DFT results

With GGA-PBEsol, we obtain for adsorbed atomic S on the (111) surface of Cu (Fm-3m) (unreconstructed, with the B step (close-packed, with a triangular microfacet), on the vicinal (332) surface with terraces 11.7 Å wide, one S per 7.6 Å of step, with S in the terrace's middle, in an hcp hollow, bonded to 3 Cu of the terrace) a z − z(unrelaxed terrace) of 1.60 angstrom and a shortest S-Cu interatomic distance of 2.20 angstrom. With HSE06 hybrid DFT, we obtain for the F_O-H_i complex in α-quartz SiO2 (P3_221, trigonal) (ground-state configuration in each charge state) (remark: not checked against measurements) a lowest principal elastic dipole moment at charge 0 (positive sign: defect expands the lattice) of 1.5 eV, a middle principal value of the elastic dipole tensor Pij at q = 0 (positive = expands the crystal) of 5.2 eV and a largest principal value of the elastic dipole tensor in charge state 0 (positive for lattice expansion) of 9.1 eV. Calculations on the gas-phase dissociative ionization e⁻ + AlCl(NMe2) → Al(NMe2)⁺ + Cl + 2 e⁻ with r2SCAN-D4//ωB97X-D3(BJ) (remark: not checked against measurements) yield a thermochemical reaction threshold ΔE(0 K) of 11.33 eV. With GGA-PBEsol, we obtain for the band of the Si-Cl stretch of Cl bonded to Si (2 modes per cell) at the reacting site after the step SiH2Cl2(g) → SiH2Cl* + Cl* (at the two atoms of one dimer (bare Si and bare Sn)) on otherwise H-passivated Si(001)-(2×1) surface (simulation cell of 2.4 nm²) (remark: not checked against measurements; the product may have lower forms) an absolute IR intensity A per cell (E-field perpendicular to the surface) of 39 km/mol. Calculations on the reaction (EtCp)* → cyclo[C(CHCH3)CHCHCHCH]* + H* on Si-terminated IrSi(011) (axes b < a < c) with RPBE//rev-vdW-DF2 (remark: not checked against measurements) yield a reaction energy with each species adsorbed separately of 0.19 eV. With RPBE on rescaled r2SCAN geometries, we obtain for an unsupported (100) film with a thickness of 1.2 nm, made of Al (Fm-3m, cubic) (number of atomic layers N = 6) (remark: this method missed its lab check on elements' work functions) a Φ of 4.18 eV. With r2SCAN meta-GGA, we obtain for an O atom (bonded to 2 In, 1 Ga and 1 Zn; 3.03 Å from the defect) at an O vacancy (charge 0; the missing O was bonded to 2 Ga and 1 Zn; nearest metals Ga at 2.1 Å, Ga at 2.4 Å, Zn at 2.6 Å, In at 3.6 Å and In at 3.6 Å) in reduced-density amorphous InGaZnO4 (ρ = 4.75 g cm⁻³) (remark: not checked against measurements; a learned potential made the glass; with the core hole its sign may differ) an initial-state contribution to the O 1s binding energy shift from the average over O atoms in the defect-free film of 0.84 eV and an initial-state contribution to the O 1s binding energy shift, referenced to the same atom with no defect present of -0.10 eV. With detailed balance with unit sticking on r2SCAN+rVV10//rev-vdW-DF2, we obtain for the adsorbed CO species on the N-terminated (10-11) facet of ε-phase TaN (remark: the same calculation in rev-vdW-DF2 missed its lab check on binding energies) a desorption rate constant at 200 °C, log10(k/s⁻¹) of -5.5, a desorption rate constant at 300 °C, log10(k/s⁻¹) of -1.6 and a desorption rate constant at 400 °C, log10(k/s⁻¹) of 1.1. Calculations on the reaction SiH4(g) + H* → SiH3* + H2(g) (exchange with a surface group; the molecule's H atom bonds to the surface group's H atom, and the rest of the molecule stays on the surface) at a surface P atom on H-covered GaP(001)-2×2 (one H per dimer, 1.18 nm² cell) with HSE06-D3(BJ)//r2SCAN+rVV10 (remark: not checked against measurements) yield a precursor-state adsorption energy before reaction (negative = bound) of -0.37 eV, a ΔE_rxn from the separated reactants to the separated products of 0.33 eV, a reaction energy excluding product desorption (separated reactants to adsorbed products) of 0.26 eV and a desorption energy of the gaseous product of 0.06 eV. Calculations on substitutional N at the O site in a-InGaZnO with In:Ga:Zn = 5:1:3 (mean across sites, EF at CBM, reservoirs ½N2 and ½O2) with DD-PBE0 (remark: a learned potential made the glass; not checked against measurements, and a related check on crystals missed; a single hole may be bound too weakly) yield a formation energy in charge state 0 of 4.73 eV. With HSE06 on r2SCAN+rVV10 geometries, we obtain for tetragonal (P42/nmc) HfO2 with Al on 6.25% of the cation sites and compensating vacancies on 1.56% of the O sites (clamped to the polar phase's (001) plane at +1% biaxial strain, in its own lowest orientation, one quasi-random Hf30Al2O63 cell) (remark: not checked against measurements; the tetragonal cell is distorted, and is tetragonal only on average) a calculated electronic band gap (counting any defect levels) of 5.91 eV. With transition-state theory on optB88-vdW//r2SCAN+rVV10, we obtain for the reaction Hf(NMe2)4 → C8H23HfN4* + H* (by C-H scission; Hf(NMe2)4 = tetrakis(dimethylamido)hafnium) at a full inhibitor layer of bis(dimethylamino)dimethylsilane (bound by SiMe2(NMe2)2 → SiC6H17N2* + ½ H2; 1.2 per nm²) on bare platinum(111) (supercell area 1.67 nm², p_gas = 10 Pa) (remark: not checked against measurements; an unconfirmed saddle; other bonds change too; with estimated vibrations) an Arrhenius activation energy for reaction from the adsorbed state (250 °C) of 0.67 eV, a base-10 logarithm of the unimolecular rate constant from the adsorbed state in s⁻¹ at 250 °C of 6.6, a log kb (base 10, backward reaction, s⁻¹) at 250 °C of 5.7 and a log10 of the reactive sticking probability at 250 °C of -3.6. Calculations on Mo(PF3)6* dissociation to Mo(PF3)5* and PF3* on the silicon-terminated hexagonal MoSi2(10-11) surface with harmonic transition-state theory on rev-vdW-DF2 (remark: this method missed its lab check on barriers) yield a log10 of the forward rate coefficient in s⁻¹ at 200 °C of -0.7, a log10 of the forward rate coefficient in s⁻¹ at 300 °C of 1.7, a log10 of the forward rate coefficient in s⁻¹ at 400 °C of 3.5, a log10 of the reverse rate constant in s⁻¹ at 300 °C, per site at unit coverages of -3.2 and a log10 of the reactive sticking coefficient at 300 °C of -12.7. With LC-ωPBE-D3(BJ)/SMD//B3LYP-D4, we obtain for the aqueous cleavage of the Si-H bond of Si(OSiH3)3-H (a cluster model of silicon's native oxide) by OH⁻ with N(CH3)4⁺ (3 further explicit waters, etchant at 1 mol/L, its parts already together, associative path) (remark: this method missed its lab check) a Gibbs free energy of the product complex relative to the separated reactants at 25 °C of -97.8 kJ/mol. With HSE06 hybrid DFT, we obtain for the point defect Li_Hf in m-HfO2 (total magnetic moment 2 μB for q = +1 and 1 μB for q = 0) (remark: the same atoms are lower as another defect) an E(0/+1) - E_VBM of 0.61 eV and a donor ionization energy (0/+1) of 5.11 eV. Calculations on a substrate-free ZrO2 film 5 cation layers thick, cut parallel to the (001) plane of the non-polar Pbcn crystal (indexing cell: 5.0 × 5.6 × 5.2 Å, adsorbates: none) with r2SCAN+rVV10 (remark: not checked against measurements; the Pbcn crystal isn't quite a minimum) yield a mid-film cation–anion polar displacement (in-plane magnitude) of 0.083 angstrom and an abs. OOP polar displacement, cations vs. anions, film center of 0.023 angstrom. Calculations on a free-standing 1.16 nm thick (100) film of Nb (Im-3m) (7 atomic layers, 300 K, current along [001]) with PBEsol on rescaled r2SCAN geometries (remark: not checked against measurements) yield a ballistic conductance per unit width for a Fermi level shift of -0.2 eV of 19.0 G₀/nm, a ballistic conductance per unit width for a Fermi level shift of -0.1 eV of 19.6 G₀/nm, a ballistic conductance per unit width for a Fermi level shift of +0.1 eV of 15.6 G₀/nm and a ballistic conductance per unit width for a Fermi level shift of +0.2 eV of 16.0 G₀/nm. Calculations on gaseous Pt(C2H4)(CO)3⁺ (doublet, cation of: tricarbonyl(ethylene)platinum) with ωB97X-D3(BJ) yield a lowest net spin Nα − Nβ on one CO ligand (Hirshfeld partitioning) of 0.10 and a highest Hirshfeld spin density on any one CO ligand of 0.13. Calculations on substitutional O (O_Al) in the off-centre configuration in Re2Al (I4/mmm, tetragonal) with GGA-PBEsol (remark: not checked against measurements) yield a formation energy above that of the most favorable O site, at the Re-rich extreme where the formation energy of a native defect falls to zero of 0.56 eV, a formation energy above that of the most favorable O site, at the Al-rich extreme where the formation energy of a native defect falls to zero of 2.41 eV and a relative formation energy of O (most stable site = 0) at chemical potentials midway between the two limits of 1.49 eV. With HSE06+rVV10 on r2SCAN+rVV10 geometries, we obtain for single Sr atom on freestanding pristine monolayer PtS2 in the 1T phase (adsorption geometry, 48-atom sheet under periodic boundary conditions) a HOMO energy referenced to vacuum at the atom-bearing face of -4.42 eV and a lowest unoccupied level relative to vacuum on the atom side of -3.27 eV. Calculations on the gas-phase dissociation RhCp(SMe2) → Rh(SMe2) + Cp with B2GP-PLYP-D3(BJ)//ωB97X-D3(BJ) (remark: not checked against measurements; a ground state's spin is unsure) yield a BDE(0 K) of 3.22 eV. Calculations on wurtzite AlN with Zn on 8.33% of the cation sites and V on 4.17% of the cation sites (stress-free, one quasi-random Al42Zn4V2N48 cell) with GGA-PBEsol (remark: not checked against measurements) yield a unit-cell edge length a of 3.127 angstrom and a cell parameter c of 5.006 angstrom. With PBEsol ΔSCF on r2SCAN+rVV10 geometries, we obtain for a C atom (bonded to H, 2 C and Ru; one of 8 alike) of intact adsorbed Ru(EtCp)2 on clean α-Al2O3(0001) surface (adsorbate coverage of 0.73 per nm²) (remark: its lab check passed, but had no case like this) a C 1s BE (vs. E_vac of the adsorbate-free surface, one-point calibration to experiment) of 290.24 eV. Calculations on the reaction Pt(MeCp)Me3 → C9H15Pt* + H* (dissociative adsorption) on adsorbate-free Ir(111) (surface supercell of 1.02 nm²) with rev-vdW-DF2//r2SCAN+rVV10 (remark: not checked against measurements) yield a precursor-state adsorption energy before reaction (negative = bound) of -1.03 eV, a ΔE_rxn from the separated reactants to the product of -1.34 eV and a reaction energy at the most stable site found, from separated reactants to product of -1.41 eV.